Computed values

With rev-vdW-DF2, we obtain for the band of the Hf-O stretch of O bonded to Hf and Si (mixed with the motion of the slab's own bonds; one mode per cell) at the reacting site after the step O-H* + Hf(NEtMe)4 → O-Hf(NEtMe)3* + HNEtMe on Si(100)-2×1 saturated with one OH and one H per dimer (OH groups aligned on one side of the row) (1.2 nm² supercell) (remark: not checked against measurements; the product may have lower forms) an absolute IR intensity A per cell (E-field perpendicular to the surface) of 6.9 km/mol. Calculations on the band of the umbrella of SiH3 bonded to O (one mode per cell) at the reacting site after the step O-H* + SiH3(NiPr2) → O-SiH3* + HNiPr2 on α-cristobalite SiO2(101) with 4.9 single silanols per nm² (1.6 nm² cell) with r²SCAN+rVV10 (remark: not checked against measurements; the product may have lower forms) yield an absolute IR intensity A per cell (E-field perpendicular to the surface) of 210 km/mol.